Computed values

According to r2SCAN+rVV10//rev-vdW-DF2, NHN(a) → N2(a) + H(a) on the Rh(100) facet (remark: not checked against measurements) has a reaction energy (each species adsorbed separately) of -0.41 eV.

At the r2SCAN+rVV10//rev-vdW-DF2 level, the reaction Hf(NH3)CpCl* → Hf(NH3)(Cp)* + Cl* on Hf/N-terminated HfN(100) (remark: this method puts whole depositions too far uphill) shows a reaction energy (each species adsorbed separately) of 0.33 eV.

At the r2SCAN on r2SCAN+rVV10 geometries level, the reaction Al-O + HBr → Al-Br + H-O of one molecule with one Al-O bond in a-Al3O3N (one 1.95 Å bond picked for low TS energy and forming Al–O–Al angles of 109° and 138°, with 4 O and 1 N on the attacked Al and 3 Al on the leaving O) (remark: the same calculation in r2SCAN+rVV10 missed its lab check on reaction energies; a learned potential made the glass; other bonds change too; the search is unsure in glasses with a metal; the molecule falls apart with no barrier) shows a reaction energy (from the free gas and the empty glass, negative if favourable) of 1.69 eV.

At the r2SCAN on r2SCAN+rVV10 geometries level, the reaction W-O + H2O → W-OH + H-O of one molecule with one W-O bond in a-WO3 (chosen W–O bond of 1.69 Å (attacked W: 5 O neighbours, leaving O: 1 W neighbours)) (remark: the same calculation in r2SCAN+rVV10 missed its lab check on reaction energies; a learned potential made the glass; its cells are open ones, with large voids; the search is unsure in glasses with a metal; the attacked bond doesn't fully break) shows a reaction energy (from the free gas and the empty glass, negative if favourable) of -0.08 eV.

At the rev-vdW-DF2 level, the reaction H2* → 2 H* on Ru(0001) precovered with 9.8 NH per nm² (1.02 nm² cell) (remark: not checked against measurements) shows a reaction energy (each species adsorbed separately) of -0.25 eV.

At the rev-vdW-DF2 level, the elementary step *Al(N(CH3)2)F2 → *Al(N(CH3)2)F + *F on RuAl(110) (Al/Ru-terminated) (remark: this method puts whole depositions too far uphill) shows a reaction energy (each species adsorbed separately) of 0.63 eV.

At the rev-vdW-DF2//r2SCAN+rVV10 level, the reaction O-ZrI3* + H2O → O-ZrI2(OH)* + HI (co-reactant's ligand exchange; following O-H* + ZrI4 → O-ZrI3* + HI; the grafted Zr is bonded to one O and one OH of the surface) on α-cristobalite SiO2(101) with 4.9 single silanols per nm² (1.63 nm² cell) (remark: not checked against measurements) shows a reaction energy (from the separated reactants to the separated products) of 0.12 eV, a reaction energy (from the separated reactants to the adsorbed products, before desorption) of -0.37 eV and a desorption energy of the gaseous product of 0.49 eV.

According to optB88-vdW//rev-vdW-DF2, the reaction Cu(acac)* → Cu* + acac* on Al/Cu-terminated η2-CuAl(001) (axes b < c < a) (acac: acetylacetonate) (remark: this method puts whole depositions too far uphill) has a reaction energy (each species adsorbed separately) of 0.07 eV.